Simulation summary

the second transition state in the aqueous cleavage of the W-O bond of WO2(OH)-OWO2OH (a cluster model of WO3) by F⁻, 3 further explicit waters, etchant at 1 mol/L, a path on which the metal first binds the new group; at this point: H transfer
functional: ωB97M-V/SMD//B3LYP-D4
Wiberg bond index (WBI) for the W-O bond to the departing group: 0.28
IAO net charge q(W) of the central atom: 2.09 e
partial charge on the leaving oxygen from intrinsic atomic orbital analysis: -0.87 e